Formula; Symmetry; System; Functional; Remark; Result
cassiterite (tin(IV) oxide); -; Sb-vacancy pair (Sb(Sn)–V(Sn)), charge -2, spin 1/2, about C1 symmetry, nucleus: Sn with 6 O at 1.93 to 2.12 Å, 2.09 Å from the atom with the most spin; DD-PBE0 on HSE06 geometries; "not fully relaxed; the isotropic part lacks core polarization"; "isotropic ¹¹⁹Sn hyperfine coupling a 155 MHz; axial ¹¹⁹Sn hyperfine coupling b (A∥ = a + 2b) 6.15 MHz"
dissociation of adsorbed CH3NC(CH3)NCH into adsorbed CH2NC(CH3)NCH and H on the Al/Ru-terminated RuAl(110) surface; -; -; r²SCAN+rVV10//rev-vdW-DF2; "the same calculation in rev-vdW-DF2 missed its lab check; the slab's lower magnetic state isn't used"; activation barrier from the adsorbed reactant 0.66 eV
ScF3(100) surface at its five-coordinated site; -; ligand transfer F* + In(CH3)3 → CH3* + InF(CH3)2, which hands CH3 to a top Sc atom (originally bonded to 5 F), lateral cell area of 1.62 nm²; r²SCAN+rVV10; the product has a lower form; zero-point correction to the reaction energy (from the separated reactants to the separated products) -0.04 eV
unsupported 6-cation-layer ZrO2 (101) slab cleaved from the tetragonal P42/nmc phase; -; surface co-doped with 1 Ta for Zr and 1 N for O per 45 Å² cell (outermost cation layer), clean, cell for indices 3.6 × 3.6 × 5.2 Å; r²SCAN+rVV10; not checked against measurements; "shortest distance from Ta to N 1.96 Å; mean change in the bond vectors far from the dopants 0.01 Å"
gas-phase dissociative electron attachment e⁻ + AlCl2(OtBu) → AlCl2⁻ + OtBu; -; -; CCSD(T)//ωB97X-D3(BJ); not checked against measurements; thermochemical threshold energy at 0 K 2.71 eV
NiSi; Pnma; Pt-C pair (Pt on Ni's site and C off-centre on a vacant Ni site), MnP type structure, 96-site supercell, 3.47 Å apart, on lattice sites 3.34 Å apart, sharing 1 host neighbour, C beside 4 Si and 1 Ni; r²SCAN; -; "shortest C-Si distance 1.88 Å; displacement of C off the lattice site 0.92 Å"
MFM capacitor at V = 0 (film: Pca21 ZrO2 (001), both electrodes: TiN (111) with Ti termination); -; 8 cation planes thick, rock-salt TiN strained to fit the film, abrupt single-domain model, polarization counted from cubic fluorite, with 1/2 O removed and 1/2 F added for each outermost cation at its top interface, polarized toward the top interface, planes counted from the interface that the polarization points away from; r²SCAN+rVV10; not checked against measurements; "out-of-plane polar cation-anion offset in cation plane 2 0.26 Å; out-of-plane polar cation-anion offset in cation plane 3 0.27 Å; out-of-plane polar cation-anion offset in cation plane 4 0.27 Å; out-of-plane polar cation-anion offset in cation plane 5 0.28 Å; out-of-plane polar cation-anion offset in cation plane 6 0.27 Å; out-of-plane polar cation-anion offset in cation plane 7 0.26 Å"
single gold atom on the (110) face of copper; -; -; RPBE; the same calculation in r2SCAN+rVV10 missed its lab check on barriers; "hopping diffusion barrier in the easiest direction 0.339 eV; hopping diffusion barrier in the second easiest direction 0.785 eV; barrier for exchange with a surface atom 0.334 eV"
amorphous Si3N4 with 4.3 NH2 and 4.3 NH per nm²; -; etch step (*N)2(*NH)Si(NH2) + HF(g) + H2O(g) → (*N)2(*NH)SiF + H2O(g) + NH3(g) (HF replacing NH2, with H2O as the proton's relay), at the Si that starts bonded to N at 1.71, N at 1.71, N at 1.81 and N at 1.85 Å, whose 1.71 Å bond breaks, 1.16 nm² cell; r²SCAN+rVV10; "one patch of a glass that a learned potential made; one site of one small amorphous model; the saddle covers only part of the step; the surface is metastable, as it has a lower form"; "zero-point correction to the activation barrier (from the adsorbed state) 0.05 eV; zero-point correction to the transition-state energy (relative to the separated reactants) 0.24 eV"
zircon-type hafnium(IV) silicate; -; Al-H pair (Al(Si)–H(i)), charge +1, spin 1/2, about C1 symmetry, nucleus: O with 1 Al at 1.81 Å and 2 Hf at 2.20 to 2.33 Å, with the most spin; DD-PBE0 on HSE06 geometries; -; "isotropic ¹⁷O hyperfine coupling a -50.2 MHz; axial ¹⁷O hyperfine coupling b (A∥ = a + 2b) -127 MHz; quadrupole coupling eQVzz/h of ¹⁷O -14.7 MHz; net spin on the atom (in its Voronoi cell) 0.850 electrons"
thermal ALD of Ti5Si3 on Si/Ti-terminated Ti5Si3(0001) from Ti(CH3)Cl3, then SiCl4, then H2; -; doses: 10 Pa for 2 s then 100 Pa for 10 s then 100 Pa for 10 s, with 5 s purges; a mean-field microkinetic model on optB88-vdW//rev-vdW-DF2 (worse than guessing on published processes); "this model missed its lab check; growth from the precursor alone may be false; the model has no sink for the precursor's carbon, so any that stays limits growth; some by-products' volatility is assumed; saturation is unsure, as dense layers rebuild the surface; etching, with solid TiC favoured; that may be false, as this functional puts deposition too far uphill; not yet steady"; "net Si growth per cycle (400 °C) -0.38 atoms/nm²; net Ti growth per cycle (400 °C) -0.63 atoms/nm²"
amorphous ternary oxide containing indium and gallium in a mole ratio of 1 to 5; -; O atom (bonded to 4 Ga at 1.96 to 2.19 Å), melt-quench model no. 3, without defects; LAK on r²SCAN geometries; "such values missed their lab check; a learned potential made the glass"; quadrupole coupling C_Q of ¹⁷O -2.00 MHz
amorphous ternary oxide containing indium and zinc in a mole ratio of 2 to 1; -; "Zn atom (bonded to 4 O; 3.67 Å from the defect) at an O vacancy holding one H (charge -1; as H on metal; the missing O was bonded to 2 In and 2 Zn; nearest metals Zn at 1.8 Å, In at 1.8 Å, Zn at 2.3 Å, In at 2.3 Å and Zn at 3.3 Å)"; HSE06 on r²SCAN geometries; "such values missed their lab check; a learned potential made the glass; the structure isn't a minimum in HSE06; it may ionize in a larger cell; metals trap two of the electrons, and in HSE06 such forms are almost never as stable as charge +1"; quadrupole coupling C_Q of ⁶⁷Zn -21.1 MHz
rutile (titanium(IV) oxide); -; Ga-vacancy pair (Ga(Ti)–V(O)), charge +2, spin 1/2, about C1 symmetry, nucleus: Ti with 6 O at 1.80 to 2.18 Å, 2.18 Å from the atom with the most spin; DD-PBE0 on HSE06 geometries; -; "isotropic ⁴⁷Ti hyperfine coupling a 2.42 MHz; axial ⁴⁷Ti hyperfine coupling b (A∥ = a + 2b) 0.14 MHz; quadrupole coupling eQVzz/h of ⁴⁷Ti -19.3 MHz; net spin on the atom (in its Voronoi cell) -0.014 electrons"
iridium interstitial in amorphous TiSi2O6; -; average of the lowest-energy sites of the cells; r²SCAN; "not checked against measurements; a learned potential made the glass"; "transition level above valence band (+3/+2) 0.79 eV; transition level above valence band (+2/+1) 1.45 eV; transition level above valence band (+1/0) 2.24 eV; transition level above valence band (0/-1) 3.01 eV"
conversion of [Hf(OH)2(H2O)6]²⁺ to [Hf(C2H2O3)(H2O)6]²⁺ in water with uptake of one C2H4O3 and loss of 2 H2O; -; ligand, in any protonation state: glycolate; ωB97M-V/SMD//B3LYP-D4 with 12 explicit outer waters; not checked against measurements, and ωB97M-V/SMD's mean absolute error on binding constants is 2.5 log units; "log10 of the equilibrium constant at 25 °C 7.8; standard Gibbs energy of reaction at 25 °C -44.5 kJ/mol"
2H-aluminium nitride; -; S-vacancy pair (S(N)–V(N)), ground-state structure at each charge state q; HSE; not checked against measurements; "relaxation volume (charge -1, Fermi level at the valence band top) 14.4 Å³; relaxation volume (charge -1, Fermi level at the conduction band bottom) 7.4 Å³; slope of the formation energy with tensile biaxial strain in the (001) plane (charge -1, Fermi level at the valence band top) -331 meV/%; slope of the formation energy with tensile strain under uniaxial stress along [100] (charge -1, Fermi level at the valence band top, minimum over orientations) -173 meV/%; slope of the formation energy with tensile strain under uniaxial stress along [100] (charge -1, Fermi level at the valence band top, maximum over orientations) -71 meV/%"
monoclinic hafnium(IV) oxide; -; S-W pair (S(O)–W(Hf)), +1 charge state, spin-1/2, at the O site with 4 Hf neighbors at an average distance of 2.20 Å, near-C1 symmetry; r²SCAN on HSE06 geometries; -; "net spin on all the Hf atoms 0.06 electrons; net spin on all the O atoms 0.19 electrons; net spin on all the S atoms 0.04 electrons; net spin on all the W atoms 0.72 electrons"
wurtzite GaN co-doped with Zn (25% of cation sites) and W (8.33% of cation sites); -; stress-free, one Ga32Zn12W4N48 SQS, homogeneous ferroelectric reversal along the path through the layered-hexagonal nonpolar reference; HSE06 on r²SCAN+rVV10 geometries; "not checked against measurements; an electronic state is unsure; a structure has almost no gap, so the k-mesh may be too coarse"; switching barrier 346.9 meV per formula unit
Al2SiO5-covered GaN(0001); -; "N atom (bonded to 1 Ge at 1.80 Å and 3 Ga at 2.00 to 2.08 Å; bonded to the added Ge; 1.5 Å into the GaN from the interface at the Ga face (0001) of GaN) at a Ga dangling bond (backed by three N) with Ge in place of the Ga (charge +2; 1.3 Å into the GaN from the interface at the Ga face (0001) of GaN) in a stack"; r²SCAN ΔSCF on HSE06 geometries; "atoms' shifts narrowly missed their lab check; one small model of the interface"; core-level N 1s binding-energy shift (relative to the same atom without the defect) 1.86 eV
near-interface O vacancy in a-SiO2/β-Ga2O3(-201); -; 5.1 Å into the amorphous SiO2 from interface 1, total charge 0, reaction: Si-Si + H2O → Si-OH + H-Si; RPBE; "one path at one site in one model; an end point may not be fully relaxed; not checked against measurements"; "energy of the initial state relative to the neutral site alone and H2O in the gas 0.92 eV; energy of the transition state relative to the neutral site alone and H2O in the gas 1.83 eV"
clean GaAs(111)B-2×2; -; reaction SiH4(g) → SiH3* + H* (dissociative adsorption) at two atoms of one trimer (bare As and bare As), 1.66 nm² cell; transition-state theory on ωB97M-V//r²SCAN+rVV10; "r2SCAN+rVV10 missed its lab check on barriers; a lower path may exist"; "log10 of the rate of crossing the barrier in s⁻¹ (from the gas at 1 Torr, per free site, 400 °C) -12.2; log10 of the rate of crossing the barrier in s⁻¹ (from the gas at 1 Torr, per free site, 550 °C) -9.3; log10 of the rate of crossing the barrier in s⁻¹ (from the gas at 1 Torr, per free site, 700 °C) -7.3; log10 of the rate constant of crossing the barrier in s⁻¹ (from the adsorbed state, 400 °C) -5.6; log10 of the rate constant of crossing the barrier in s⁻¹ (from the adsorbed state, 550 °C) -2.5; log10 of the rate constant of crossing the barrier in s⁻¹ (from the adsorbed state, 700 °C) -0.3"
amorphous In-Ga-Zn oxide (In:Ga:Zn = 1:3:2); -; "In atom (neighbours O at 2.09, 2.09, 2.15, 2.20 and 2.24 Å; nearest metal In at 3.26 Å; 4.94 Å from the defect) at an O vacancy holding one H (charge 0; as H on metal; the missing O was bonded to 1 In and 2 Ga; nearest metals Ga at 1.8 Å, Ga at 2.0 Å, In at 2.4 Å, Zn at 3.3 Å and In at 3.6 Å)"; r²SCAN; "not checked against measurements; a learned potential made the glass; this method's Ga and In couplings were 30 to 70% too small in two measured radicals; the isotropic part lacks core polarization; this form is never the stable one in HSE06"; "isotropic ¹¹⁵In hyperfine coupling 134 MHz; principal ¹¹⁵In hyperfine value (smallest in size) 132 MHz; principal ¹¹⁵In hyperfine value (middle in size) 133 MHz; principal ¹¹⁵In hyperfine value (largest in size) 138 MHz"
single cobalt atom on the (10-10) face of ruthenium; -; -; transition-state theory on PBEsol; the same calculation in r2SCAN+rVV10 missed its lab check on barriers; "rate per path of hopping in the easiest direction (25 °C) 880000 s⁻¹; rate per path of hopping in the easiest direction (100 °C) 2.2e+07 s⁻¹; rate per path of hopping in the easiest direction (250 °C) 8.6e+08 s⁻¹; rate per path of hopping in the easiest direction (400 °C) 6.6e+09 s⁻¹"
a-InGaZnO (In:Ga:Zn = 3:2:1); -; "O atom (bonded to 2 In and 1 Ga; 3.65 Å from the defect) at an O vacancy holding one H (charge -1; as H on metal; the missing O was bonded to 1 In, 1 Ga and 2 Zn; nearest metals Ga at 1.8 Å, Zn at 1.8 Å, In at 2.4 Å, Zn at 2.4 Å and Ga at 2.6 Å)"; r²SCAN; "not checked against measurements; a learned potential made the glass; it may ionize in a larger cell; metals trap two of the electrons, and in HSE06 such forms are almost never as stable as charge +1; without the cell's charged background, about 0.2 eV higher per unit of positive charge; with the core hole its sign may differ"; "initial-state O 1s binding-energy shift (relative to its element's mean in the defect-free film) -0.23 eV; initial-state O 1s binding-energy shift (relative to the same atom without the defect) -0.31 eV"
BP (F-43m) with Si on 6.25% of the P sites (2.7×10²¹ cm⁻³); -; periodic array of neutral dopants, at the undoped r2SCAN lattice, no spin-orbit coupling; TASK on r²SCAN geometries; not checked against measurements; number of free holes per dopant 1
amorphous ternary oxide containing indium and zinc in a mole ratio of 5 to 1; -; "O atom (bonded to 4 In; 3.59 Å from the defect) at an O vacancy holding two H (charge +2; as one H on metal and a hydroxyl; the missing O was bonded to 3 In; nearest metals In at 1.9 Å, In at 2.2 Å, In at 2.7 Å, In at 3.1 Å and In at 3.3 Å)"; r²SCAN; "such values missed their lab check; a learned potential made the glass"; "quadrupole coupling C_Q of ¹⁷O 3.32 MHz; field-gradient asymmetry η 0.24"
Ge(111) with a monolayer of H (one on each outermost Ge atom); -; etch step (*Ge)SiHF2 → *GeF + SiHF(g) (SiHF leaving), periodic slab with a lateral area of 1.25 nm²; r²SCAN+rVV10; "the saddle covers only part of the step; the saddle may be that of another motion"; "Ge-F distance at the transition state (a bond that the reaction forms) 1.91 Å; Si-F distance at the transition state (a bond that the reaction breaks) 1.91 Å; Si-Ge distance at the transition state (a bond that the reaction breaks) 3.54 Å"
decomposition of HfHNF* into HfHF* and N* over Hf/N-terminated HfN(100); -; -; r²SCAN+rVV10//rev-vdW-DF2; the same calculation in rev-vdW-DF2 missed its lab check; activation barrier from the adsorbed reactant 3.18 eV
unsaturated bond on a Si atom bonded to three other Si atoms, close to the interface of Al2O3 on Si(001); -; 0.9 Å into the Si from interface 1, the upper (001) face of Si against Al2O3, total charge 0, reaction: Si-H → bare Si + H on a nearby anion; RPBE; "one path at one site in one model; the same calculation in HSE06 missed its lab check"; "forward barrier 0.57 eV; reverse barrier 0.53 eV; reaction energy (final less initial state) 0.04 eV"
hexagonal lanthanum sesquioxide; P-3m1, no. 164; substitutional Sc on the La site (Sc(La)), total spin moment of 1 μB in the +1 charge state and 0 μB in the 0 charge state; r²SCAN; "one charge would lose its carrier to a band; the host itself traps this carrier about as well; this method missed its lab check"; "transition level above valence band (+1/0) -0.04 eV; transition level below conduction band (+1/0) 4.26 eV"
α-Al2O3; R-3c; C on O's site next to Zn on Al's site, in its lowest form at each charge; HSE; "the supercell may bias an open shell's anisotropy; not checked against measurements"; "lowest principal value of the elastic dipole (positive if it expands the crystal) (charge -1, Fermi level at the valence band top) 10.3 eV; middle principal value of the elastic dipole (positive if it expands the crystal) (charge -1, Fermi level at the valence band top) 16.1 eV; highest principal value of the elastic dipole (positive if it expands the crystal) (charge -1, Fermi level at the valence band top) 26.0 eV"